Computed values

transition-state theory on HSE06-D3(BJ)//r²SCAN+rVV10 with a CCSD(T) cluster correction run on otherwise H-terminated Si(001)-(2×1), reaction SbH3(g) → SbH2* + H* (dissociative adsorption) at the two atoms of one dimer (bare Si and bare Si), 2.36 nm² supercell (remark: r2SCAN+rVV10 missed its lab check on barriers) finished: base-10 logarithm of the rate constant (s⁻¹) at 800 °C, with the adsorbed state as the initial state = 10.7, base-10 logarithm of the rate constant (s⁻¹) at 1000 °C, with the adsorbed state as the initial state = 11.1
transition-state theory on HSE06-D3(BJ)//r²SCAN+rVV10 run on 2×1-reconstructed Si(001) with unrebonded SB steps, otherwise H-terminated, reaction CH3* + H* → CH4(g) (recombinative desorption) at two neighbouring atoms of a step's edge (Ge-CH3 and Ge-H), 4.73 nm² supercell (remark: r2SCAN+rVV10 missed its lab check on barriers; a spin crossing wasn't calculated; a state with two lone dangling bonds may have a lower, spin-polarized form) finished: log₁₀ of the first-order rate constant for barrier crossing at 400 °C, in s⁻¹ = -5.7, log₁₀ of the first-order rate constant for barrier crossing at 600 °C, in s⁻¹ = -1.4, log₁₀ of the first-order rate constant for barrier crossing at 800 °C, in s⁻¹ = 1.3, log₁₀ of the first-order rate constant for barrier crossing at 1000 °C, in s⁻¹ = 3.1
transition-state theory on ωB97M-V//r²SCAN+rVV10 run on OH-covered amorphous SiO2 (4.1 nm⁻²), etch step (*O)2SiF(OH) + HF(g) + NH3(g) → (*O)SiF2(OH) + *OH + NH3(g) (HF breaking the Si-O back bond, with NH3 as the proton's relay), initial bond lengths at one Si site: Si–F 1.59 Å, Si–O 1.59, 1.61, 1.63 Å, cell area 1.45 nm² (remark: r2SCAN+rVV10 missed its lab check on barriers; one patch of a glass that a learned potential made; one site of one small amorphous model; the products lie above the transition state; the reference surface relaxed to a lower form; the surface is metastable, as it has a lower form) finished: base-10 logarithm of the forward rate constant in s⁻¹ at 25 °C, with the adsorbed state as the initial state = 4.3, base-10 logarithm of the forward rate constant in s⁻¹ at 250 °C, with the adsorbed state as the initial state = 7.7, base-10 logarithm of the forward rate constant in s⁻¹ at 600 °C, with the adsorbed state as the initial state = 9.6